Simulation summary

| formula | system | method | remark | log10 of the 25 °C saturation vapor pressure in Pa | log10 of the 50 °C saturation vapor pressure in Pa | log10 of the 100 °C saturation vapor pressure in Pa | log10 of the 150 °C saturation vapor pressure in Pa | temperature giving 1 Torr saturation vapor pressure over the solid [K] |
|---|---|---|---|---|---|---|---|---|
| solid Al2(C7H13N2)2(Me)4 (C7H13N2 has SMILES CC(C)[N-]C1=NCCC1) | molecular crystal, space group P21/c, 2 formula units per primitive cell | PBE0-D4//rev-vdW-DF2 | the same calculation in rev-vdW-DF2 missed its lab check on differences between like compounds; melting and decomposition are ignored; this method overstates metal-organics' vapor pressures, on average over tenfold | -0.8 | 0.7 | 3.1 | 4.9 | 351 |